Relaxed structures from a DFT study of the Zn vacancy at the perfect basal screw dislocation in ZnO (P63mc)

They can include metastable forms and reference structures, such as a clean host or a free molecule. Learned potentials proposed many of the starting structures, and made any amorphous part.

The defect in the perfect supercell (O288Zn287, charge -1, net moment 1 μB), relaxed in r2SCAN:
575
Lattice="16.8108 -15.6338 0 16.8108 15.6338 0 0 0 12.941" pbc="T T T"
O 18.677 -13.396 -0.001
Zn 14.947 -13.033 -0.001
O 14.927 -11.05 0
O 20.587 -11.046 0
Zn 18.679 -10.55 -0.001
Zn 13.066 -10.43 -0.001
O 18.679 -8.51 -0.001
O 24.296 -8.451 0
O 13.059 -8.449 -0.001
Zn 20.534 -7.868 0
Zn 9.325 -7.822 0
Zn 14.934 -7.835 -0.001
O 14.932 -5.851 0
O 20.547 -5.874 0
O 9.324 -5.845 0
O 26.163 -5.846 0
Zn 7.454 -5.211 0
Zn 13.066 -5.226 0
Zn 18.679 -5.249 0
Zn 24.293 -5.226 0
O 18.679 -3.264 0
O 7.453 -3.236 0.001
O 13.067 -3.245 0
O 24.291 -3.246 0
O 29.893 -3.24 0
Zn 3.704 -2.577 0
Zn 9.318 -2.61 0.001
Zn 14.939 -2.632 0
Zn 20.547 -2.635 0
Zn 26.16 -2.617 0
O 3.927 -0.698 0.001
O 14.94 -0.651 0
O 20.545 -0.655 0
O 9.33 -0.632 0
O 26.147 -0.638 0
O 31.736 -0.63 0
Zn 7.446 -0.012 0.001
Zn 13.073 -0.019 0
Zn 18.677 -0.029 0
Zn 24.279 -0.018 0
Zn 29.883 0.001 -0.001
O 7.479 1.971 0
O 13.078 1.96 0
O 18.678 1.95 -0.001
O 24.277 1.96 -0.001
O 29.875 1.979 -0.001
Zn 3.723 2.55 0
Zn 9.341 2.596 0
Zn 14.945 2.583 0
Zn 20.545 2.579 -0.001
Zn 26.145 2.595 -0.001
O 9.352 4.576 0
O 14.947 4.561 0
O 20.545 4.556 0
O 26.14 4.573 0
Zn 7.478 5.201 0
Zn 13.081 5.197 0
Zn 18.677 5.183 0
Zn 24.273 5.197 0
O 13.082 7.174 0
O 18.677 7.157 0
O 24.272 7.173 0
Zn 9.35 7.808 0
Zn 14.951 7.8 0
Zn 20.544 7.789 0
O 14.95 9.772 0
O 20.546 9.759 0
Zn 13.091 10.419 0
Zn 18.679 10.391 0
O 18.678 12.352 0.001
Zn 14.96 13.028 0
O 15.854 -13.656 1.624
Zn 17.747 -13.078 1.606
O 12.127 -11.052 1.618
Zn 15.871 -10.438 1.62
Zn 21.489 -10.439 1.616
O 10.258 -8.451 1.617
O 15.863 -8.45 1.618
O 21.492 -8.451 1.623
Zn 17.748 -7.868 1.604
Zn 12.128 -7.826 1.617
Zn 23.355 -7.831 1.617
O 6.53 -5.856 1.617
O 17.742 -5.874 1.615
O 12.127 -5.846 1.617
O 23.358 -5.849 1.617
Zn 10.259 -5.218 1.617
Zn 15.878 -5.242 1.617
Zn 21.483 -5.241 1.612
Zn 27.098 -5.218 1.617
O 4.657 -3.263 1.622
O 15.874 -3.258 1.617
O 21.485 -3.258 1.616
O 10.261 -3.24 1.616
O 27.094 -3.241 1.618
Zn 6.505 -2.597 1.615
Zn 12.129 -2.619 1.617
Zn 17.743 -2.636 1.616
Zn 23.352 -2.627 1.617
Zn 28.965 -2.609 1.617
O 17.743 -0.655 1.617
O 6.552 -0.626 1.639
O 12.136 -0.64 1.617
O 23.347 -0.647 1.618
O 28.945 -0.631 1.617
Zn 4.644 -0.002 1.607
Zn 10.266 -0.01 1.615
Zn 15.876 -0.026 1.617
Zn 21.479 -0.026 1.617
Zn 27.081 -0.008 1.617
Zn 32.708 -0.001 1.601
O 4.689 1.979 1.631
O 10.279 1.969 1.618
O 15.878 1.953 1.617
O 21.478 1.953 1.617
O 27.076 1.971 1.617
Zn 6.543 2.598 1.618
Zn 12.145 2.592 1.617
Zn 17.745 2.579 1.617
Zn 23.345 2.586 1.617
Zn 28.947 2.602 1.617
O 6.557 4.581 1.623
O 12.15 4.57 1.618
O 17.745 4.556 1.619
O 23.343 4.563 1.618
Zn 10.283 5.203 1.617
Zn 15.879 5.189 1.618
Zn 21.475 5.188 1.618
Zn 27.072 5.204 1.617
O 10.286 7.182 1.618
O 15.879 7.164 1.619
O 21.476 7.162 1.62
Zn 12.154 7.81 1.618
Zn 17.747 7.79 1.619
Zn 23.339 7.804 1.617
O 12.154 9.787 1.618
O 17.748 9.761 1.62
Zn 15.888 10.412 1.615
Zn 21.469 10.409 1.616
O 15.883 12.375 1.611
Zn 17.765 13.056 1.59
O 17.721 -11.043 1.651
O 0.841 -0.694 1.786
Zn 14.937 -13.034 3.237
O 14.924 -11.053 3.242
O 20.553 -11.048 3.241
Zn 13.063 -10.43 3.236
Zn 18.678 -10.437 3.235
O 13.061 -8.449 3.236
O 18.682 -8.449 3.241
O 24.297 -8.447 3.237
Zn 9.326 -7.823 3.235
Zn 14.935 -7.831 3.234
Zn 20.549 -7.835 3.234
O 20.55 -5.851 3.236
O 9.326 -5.845 3.235
O 14.933 -5.849 3.236
O 26.163 -5.845 3.236
Zn 7.456 -5.213 3.232
Zn 13.066 -5.225 3.234
Zn 18.676 -5.243 3.229
Zn 24.292 -5.224 3.234
O 18.678 -3.259 3.234
O 7.459 -3.238 3.231
O 13.067 -3.245 3.234
O 24.291 -3.245 3.236
O 29.901 -3.236 3.234
Zn 3.73 -2.604 3.228
Zn 9.323 -2.611 3.234
Zn 14.938 -2.629 3.233
Zn 20.547 -2.635 3.233
Zn 26.16 -2.616 3.236
O 20.545 -0.654 3.234
O 9.346 -0.634 3.239
O 14.941 -0.648 3.234
O 26.149 -0.637 3.236
O 31.735 -0.624 3.24
Zn 1.878 0.001 3.209
Zn 7.476 0.002 3.242
Zn 13.073 -0.017 3.233
Zn 18.677 -0.028 3.234
Zn 24.282 -0.017 3.235
Zn 29.881 0 3.234
O 7.485 1.98 3.241
O 13.079 1.962 3.235
O 18.678 1.951 3.235
O 24.278 1.962 3.235
O 29.871 1.978 3.238
Zn 3.733 2.602 3.228
Zn 9.348 2.602 3.236
Zn 14.946 2.585 3.235
Zn 20.545 2.581 3.235
Zn 26.145 2.596 3.235
O 9.355 4.58 3.238
O 14.948 4.563 3.237
O 20.544 4.558 3.236
O 26.14 4.574 3.236
Zn 7.484 5.206 3.236
Zn 13.083 5.2 3.235
Zn 18.677 5.187 3.236
Zn 24.273 5.199 3.236
O 13.084 7.177 3.236
O 18.677 7.162 3.239
O 24.271 7.176 3.236
Zn 9.352 7.81 3.235
Zn 14.953 7.807 3.236
Zn 20.543 7.798 3.236
O 14.953 9.781 3.237
O 20.545 9.769 3.238
Zn 13.091 10.422 3.234
Zn 18.679 10.411 3.231
O 18.683 12.375 3.232
Zn 14.967 13.037 3.219
O 18.683 -13.654 3.253
O 3.748 -0.629 3.252
Zn 32.702 -0.01 4.841
O 15.886 12.401 4.848
Zn 17.76 13.036 4.838
O 15.873 -13.661 4.854
Zn 17.742 -13.031 4.852
O 12.127 -11.053 4.855
O 17.74 -11.049 4.861
Zn 15.874 -10.434 4.851
Zn 21.488 -10.428 4.852
O 10.26 -8.45 4.853
O 15.87 -8.451 4.853
O 21.491 -8.447 4.855
Zn 12.129 -7.825 4.853
Zn 17.741 -7.832 4.851
Zn 23.357 -7.826 4.853
O 6.529 -5.848 4.852
O 12.128 -5.846 4.853
O 17.74 -5.85 4.853
O 23.357 -5.846 4.853
Zn 10.26 -5.218 4.852
Zn 15.871 -5.23 4.852
Zn 21.485 -5.23 4.851
Zn 27.099 -5.217 4.852
O 4.665 -3.24 4.854
O 10.264 -3.24 4.852
O 15.872 -3.249 4.853
O 21.485 -3.249 4.853
O 27.097 -3.239 4.853
Zn 6.528 -2.606 4.851
Zn 12.132 -2.619 4.852
Zn 17.743 -2.633 4.851
Zn 23.354 -2.623 4.853
Zn 28.969 -2.609 4.851
O 17.743 -0.652 4.852
O 0.949 -0.623 4.869
O 6.546 -0.63 4.859
O 12.144 -0.64 4.853
O 23.347 -0.644 4.853
O 28.95 -0.631 4.857
Zn 4.678 0.007 4.854
Zn 10.277 -0.007 4.854
Zn 15.876 -0.024 4.851
Zn 21.478 -0.025 4.852
Zn 27.085 -0.009 4.854
O 4.677 1.985 4.855
O 10.283 1.972 4.854
O 15.878 1.955 4.852
O 21.477 1.954 4.852
O 27.076 1.97 4.854
Zn 6.541 2.606 4.853
Zn 12.149 2.595 4.853
Zn 17.746 2.581 4.853
Zn 23.343 2.588 4.852
Zn 28.945 2.601 4.855
O 6.55 4.586 4.855
O 12.153 4.574 4.854
O 17.745 4.558 4.854
O 23.341 4.566 4.853
Zn 10.286 5.207 4.854
Zn 15.881 5.196 4.853
Zn 21.474 5.194 4.854
Zn 27.072 5.205 4.853
O 10.288 7.185 4.854
O 15.882 7.172 4.854
O 21.475 7.169 4.855
Zn 12.156 7.813 4.853
Zn 17.748 7.806 4.854
Zn 23.338 7.81 4.852
O 12.156 9.791 4.853
O 17.748 9.78 4.855
Zn 15.887 10.426 4.85
Zn 21.47 10.42 4.85
O 18.683 -13.648 6.47
Zn 14.942 -13.037 6.47
O 14.933 -11.055 6.47
O 20.553 -11.045 6.47
Zn 13.069 -10.43 6.47
Zn 18.682 -10.429 6.47
O 13.064 -8.45 6.47
O 18.68 -8.446 6.47
O 24.297 -8.446 6.47
Zn 9.326 -7.823 6.47
Zn 14.935 -7.83 6.47
Zn 20.549 -7.829 6.47
O 9.328 -5.845 6.47
O 14.933 -5.849 6.47
O 20.549 -5.848 6.47
O 26.163 -5.843 6.471
Zn 7.458 -5.215 6.471
Zn 13.065 -5.224 6.47
Zn 18.678 -5.232 6.47
Zn 24.293 -5.223 6.471
O 18.679 -3.251 6.47
O 7.464 -3.238 6.471
O 13.067 -3.244 6.471
O 24.292 -3.243 6.471
O 29.9 -3.235 6.471
Zn 3.733 -2.603 6.471
Zn 9.33 -2.611 6.471
Zn 14.937 -2.625 6.471
Zn 20.548 -2.629 6.47
Zn 26.162 -2.616 6.471
O 3.748 -0.626 6.471
O 9.345 -0.633 6.471
O 14.943 -0.646 6.47
O 20.545 -0.649 6.47
O 26.148 -0.638 6.47
O 31.764 -0.626 6.47
Zn 1.883 0.009 6.471
Zn 7.477 0.001 6.471
Zn 13.076 -0.015 6.471
Zn 18.676 -0.027 6.47
Zn 24.281 -0.016 6.47
Zn 29.897 -0.006 6.471
O 7.481 1.979 6.471
O 13.081 1.964 6.47
O 18.678 1.952 6.47
O 24.276 1.963 6.47
O 29.88 1.974 6.47
Zn 3.739 2.608 6.47
Zn 9.346 2.602 6.47
Zn 14.948 2.587 6.47
Zn 20.544 2.582 6.47
Zn 26.142 2.597 6.47
O 9.352 4.581 6.47
O 14.949 4.565 6.47
O 20.543 4.559 6.47
O 26.138 4.575 6.47
Zn 7.483 5.208 6.47
Zn 13.085 5.204 6.47
Zn 18.677 5.193 6.47
Zn 24.271 5.201 6.47
O 13.087 7.181 6.471
O 18.678 7.169 6.471
O 24.271 7.178 6.47
Zn 9.353 7.812 6.471
Zn 14.955 7.814 6.471
Zn 20.543 7.809 6.47
O 14.956 9.79 6.471
O 20.544 9.783 6.471
Zn 13.09 10.422 6.471
Zn 18.677 10.425 6.471
O 18.676 12.398 6.471
Zn 14.962 13.03 6.471
O 15.873 -13.661 8.085
Zn 17.742 -13.031 8.088
O 12.126 -11.053 8.084
O 17.74 -11.049 8.079
Zn 15.873 -10.434 8.088
Zn 21.488 -10.428 8.089
O 10.26 -8.45 8.087
O 15.87 -8.451 8.086
O 21.491 -8.447 8.085
Zn 12.129 -7.825 8.087
Zn 17.741 -7.832 8.089
Zn 23.357 -7.826 8.088
O 6.529 -5.848 8.089
O 12.128 -5.846 8.088
O 17.74 -5.85 8.087
O 23.357 -5.846 8.088
Zn 10.26 -5.218 8.089
Zn 15.871 -5.23 8.088
Zn 21.485 -5.23 8.089
Zn 27.099 -5.217 8.089
O 4.665 -3.24 8.088
O 10.264 -3.24 8.09
O 15.872 -3.249 8.089
O 21.486 -3.249 8.088
O 27.097 -3.239 8.088
Zn 6.528 -2.606 8.091
Zn 12.132 -2.619 8.089
Zn 17.743 -2.633 8.09
Zn 23.354 -2.623 8.088
Zn 28.969 -2.609 8.091
O 17.743 -0.652 8.089
O 0.948 -0.623 8.072
O 6.546 -0.63 8.083
O 12.143 -0.64 8.088
O 23.347 -0.644 8.088
O 28.949 -0.631 8.083
Zn 4.677 0.007 8.088
Zn 10.276 -0.007 8.088
Zn 15.876 -0.024 8.089
Zn 21.478 -0.025 8.089
Zn 27.084 -0.008 8.086
Zn 32.701 -0.01 8.101
O 4.677 1.985 8.086
O 10.282 1.972 8.086
O 15.878 1.955 8.088
O 21.477 1.954 8.087
O 27.075 1.97 8.086
Zn 6.541 2.606 8.088
Zn 12.149 2.595 8.087
Zn 17.746 2.581 8.087
Zn 23.344 2.588 8.088
Zn 28.944 2.601 8.084
O 6.55 4.586 8.086
O 12.153 4.574 8.087
O 17.745 4.558 8.087
O 23.341 4.566 8.087
Zn 10.286 5.207 8.087
Zn 15.881 5.196 8.088
Zn 21.474 5.194 8.087
Zn 27.072 5.205 8.087
O 10.288 7.185 8.088
O 15.882 7.172 8.087
O 21.475 7.169 8.085
Zn 12.156 7.813 8.089
Zn 17.748 7.806 8.088
Zn 23.338 7.81 8.088
O 12.155 9.79 8.088
O 17.748 9.779 8.087
Zn 15.887 10.426 8.092
Zn 21.471 10.42 8.091
O 15.887 12.401 8.093
Zn 17.76 13.037 8.105
O 18.683 -13.653 9.687
Zn 14.936 -13.035 9.702
O 14.924 -11.053 9.697
O 20.554 -11.048 9.7
Zn 13.063 -10.43 9.704
Zn 18.678 -10.437 9.705
O 13.061 -8.449 9.704
O 18.682 -8.449 9.699
O 24.297 -8.447 9.704
Zn 9.326 -7.823 9.705
Zn 14.934 -7.832 9.705
Zn 20.549 -7.835 9.706
O 20.55 -5.851 9.705
O 9.326 -5.845 9.706
O 14.933 -5.849 9.705
O 26.163 -5.845 9.706
Zn 7.456 -5.213 9.709
Zn 13.066 -5.225 9.707
Zn 18.676 -5.243 9.711
Zn 24.292 -5.224 9.707
O 18.678 -3.259 9.707
O 7.458 -3.238 9.711
O 13.067 -3.245 9.707
O 24.291 -3.245 9.706
O 29.9 -3.237 9.707
Zn 3.729 -2.604 9.713
Zn 9.323 -2.611 9.708
Zn 14.938 -2.629 9.709
Zn 20.547 -2.635 9.708
Zn 26.16 -2.616 9.706
O 20.545 -0.654 9.706
O 3.747 -0.629 9.689
O 9.345 -0.634 9.702
O 14.941 -0.649 9.707
O 26.149 -0.637 9.704
O 31.732 -0.624 9.699
Zn 1.877 0.002 9.734
Zn 7.475 0.002 9.701
Zn 13.073 -0.017 9.708
Zn 18.677 -0.028 9.706
Zn 24.281 -0.017 9.705
Zn 29.88 0 9.706
O 7.485 1.98 9.7
O 13.079 1.962 9.706
O 18.678 1.951 9.705
O 24.278 1.962 9.705
O 29.87 1.979 9.702
Zn 3.733 2.603 9.713
Zn 9.348 2.601 9.705
Zn 14.946 2.585 9.705
Zn 20.545 2.581 9.705
Zn 26.145 2.596 9.705
O 9.355 4.58 9.704
O 14.948 4.563 9.704
O 20.544 4.558 9.704
O 26.14 4.574 9.705
Zn 7.484 5.206 9.705
Zn 13.083 5.2 9.706
Zn 18.677 5.187 9.704
Zn 24.273 5.199 9.705
O 13.084 7.177 9.706
O 18.677 7.162 9.703
O 24.271 7.176 9.704
Zn 9.352 7.81 9.706
Zn 14.953 7.806 9.706
Zn 20.543 7.798 9.705
O 14.953 9.78 9.704
O 20.545 9.769 9.704
Zn 13.092 10.422 9.707
Zn 18.679 10.411 9.71
O 18.683 12.375 9.71
Zn 14.967 13.038 9.723
O 0.84 -0.694 11.155
O 15.853 -13.655 11.315
Zn 17.747 -13.078 11.334
O 12.126 -11.052 11.322
O 17.721 -11.043 11.289
Zn 15.871 -10.438 11.32
Zn 21.488 -10.439 11.325
O 10.258 -8.45 11.323
O 21.492 -8.451 11.318
O 15.863 -8.45 11.321
Zn 17.748 -7.868 11.336
Zn 12.128 -7.826 11.322
Zn 23.355 -7.831 11.324
O 6.53 -5.856 11.324
O 17.742 -5.874 11.325
O 12.127 -5.846 11.323
O 23.358 -5.849 11.323
Zn 10.259 -5.218 11.324
Zn 15.878 -5.242 11.324
Zn 21.483 -5.241 11.329
Zn 27.098 -5.218 11.324
O 4.657 -3.263 11.32
O 15.874 -3.258 11.324
O 21.485 -3.258 11.325
O 10.261 -3.24 11.326
O 27.094 -3.241 11.323
Zn 6.505 -2.597 11.327
Zn 12.129 -2.619 11.325
Zn 17.743 -2.636 11.325
Zn 23.352 -2.627 11.323
Zn 28.965 -2.609 11.324
O 17.743 -0.655 11.324
O 6.551 -0.626 11.304
O 12.136 -0.64 11.324
O 23.347 -0.647 11.322
O 28.944 -0.632 11.323
Zn 4.642 -0.001 11.335
Zn 10.266 -0.01 11.326
Zn 15.876 -0.026 11.324
Zn 21.479 -0.026 11.323
Zn 27.081 -0.008 11.323
Zn 32.708 -0.002 11.338
O 4.689 1.979 11.31
O 10.279 1.969 11.323
O 15.878 1.953 11.323
O 21.478 1.953 11.322
O 27.076 1.971 11.322
Zn 6.543 2.598 11.323
Zn 12.145 2.592 11.323
Zn 17.745 2.578 11.322
Zn 23.345 2.586 11.322
Zn 28.947 2.602 11.323
O 6.557 4.581 11.318
O 12.15 4.57 11.323
O 17.746 4.555 11.322
O 23.343 4.563 11.322
Zn 10.283 5.203 11.325
Zn 15.879 5.189 11.323
Zn 21.475 5.188 11.322
Zn 27.072 5.204 11.323
O 10.286 7.182 11.323
O 15.879 7.164 11.322
O 21.476 7.162 11.321
Zn 12.154 7.81 11.324
Zn 17.747 7.79 11.323
Zn 23.339 7.805 11.323
O 12.154 9.787 11.323
O 17.748 9.76 11.322
Zn 15.888 10.412 11.326
Zn 21.469 10.409 11.326
O 15.883 12.375 11.331
Zn 17.766 13.057 11.351
